Simulation summary

Q: What does PBEsol give for rock salt ScS [Fm-3m] (+2% biaxial strain in the (111) plane)?
A: The resistivity–mean free path product in the basal plane is 8.882 10⁻¹⁶ Ω m², the out-of-plane (c-axis) ρλ product is 8.768 10⁻¹⁶ Ω m², the strain energy Es is 6.705 meV per atom and the avg. in-plane stress (+ = tension) is 2.985 GPa.

Task: estimate the MACE-MPA-0 (machine-learned potential) result for CdPb3 [Pm-3m].
Answer: E_form 0.03 eV per atom

Task: estimate the PBEsol result for IrRhAl2 [P4/mmm] (1 + 1 superlattice).
Answer: bulk modulus B0 229 GPa

Q: What does PBEsol give for GaAl2P2As [P3m1] (+3% biaxial strain in the (0001) plane, other dimensions held)?
A: The orientationally averaged effective hole mass (harmonic average) is 0.242 m₀, the strain energy Es is 21.83 meV per atom and the avg. in-plane stress (+ = tension) is 5.239 GPa.